According to hybrid DFT (HSE06), EuGd4N5 (I4/mmm, tetragonal) has a calculated single-spin-channel band gap of 1.78 eV.

At the r²SCAN+rVV10 level, KAs2F7 (P2_1/c, monoclinic) shows a m_e* of 3.10 mₑ.